RbNaH2O2 (space group Pm) (+2% biaxial strain in the (001) plane) was studied in SevenNet-0 (machine-learned potential), where its lowest zone-center optical phonon frequency (negative if imaginary) equals 60.30 1/cm.